First-principles data

- tetragonal SiC (I-4m2), aluminum substitutional on silicon (AlSi), (001)-oriented, in-plane biaxial strain of +0.5%, 1 of 16 sites doped: DFT (PBE) substitution energy 1.62 eV
- rhombohedral CoSi2 (R-3m), palladium substitutional on cobalt (PdCo), (111)-oriented, in-plane biaxial strain of -1%, 1 of 8 sites doped: DFT (PBEsol) substitution energy 0.89 eV
- Sn2GeSSe5, bismuth substitutional on tin (BiSn) (next to 2 S and 4 Se) in a sheet, on 1 of 6 sublattice sites: r2SCAN meta-GGA substitution energy 1.14 eV
- monoclinic NaYC2O6 (C2), boron substitutional on carbon (BC), on 1 of 6 sublattice sites: DFT (PBE) substitution energy -0.61 eV
- trigonal Cu3Co3S4Se2 (P3m1), zinc substitutional on cobalt (ZnCo) (site 2 of 3), on 1 of 9 sublattice sites: MACE-MPA-0 (machine-learned potential) substitution energy -0.28 eV
- trigonal NbWMo2S8 (P3m1), bismuth substitutional on molybdenum (BiMo) (site 2 of 2), on 1 of 6 sublattice sites: DFT-LDA (remark: doubtful: it includes the strain energy of another functional's geometry) substitution energy 5.65 eV
- rhombohedral Al2O3 (R-3), zinc substitutional on aluminum (ZnAl) (site 1 of 3), on 1 of 16 sublattice sites: DFT (PBE) (remark: doubtful: it includes the strain energy of another functional's geometry) substitution energy 6.11 eV
- hexagonal TaP (P-6m2), zirconium substitutional on tantalum (ZrTa), (0001)-oriented, in-plane biaxial strain of -1.2%, 1 of 18 sites doped: PET-OMat-S (machine-learned potential) substitution energy -0.53 eV
- Zr3CN (R3c), Se substituting for N, 1 in 6: MACE-MPA-0 (machine-learned potential) substitution energy 2.30 eV
- rhombohedral Mg2GeSiO6 (R3), gold substitutional on magnesium (AuMg) (site 2 of 2), on 1 of 8 sublattice sites: PET-OMat-S (machine-learned potential) substitution energy 8.04 eV
- ordered In0.5Ga0.5Se, silicon substitutional on gallium (SiGa) in a sheet, on 1 of 9 sublattice sites: DFT (PBEsol) substitution energy 1.60 eV
- Pb5SnS3Se3 (P1), P substituting for S (next to 5 Pb and 1 Sn), 1 in 6: SCAN (remark: doubtful: it includes the strain energy of another functional's geometry) substitution energy 1.62 eV
- TiCrN2 (P4/mmm), Fe substituting for Cr, 1 in 8: DFT (PBEsol) substitution energy 0.89 eV
- rhombohedral Ti4C3N (R-3m), sulfur substitutional on nitrogen (SN), on 1 of 4 sublattice sites: MACE-MPA-0 (machine-learned potential) substitution energy 1.82 eV
- cubic ordered Si0.875Ge0.125 (P-43m), gallium substitutional on germanium (GaGe), on 1 of 4 sublattice sites: DFT-LDA (remark: doubtful) substitution energy 0.55 eV
- cubic In3GaBr3 (Pm-3m), germanium substitutional on gallium (GeGa), on 1 of 4 sublattice sites: SevenNet-0 (machine-learned potential) substitution energy 0.02 eV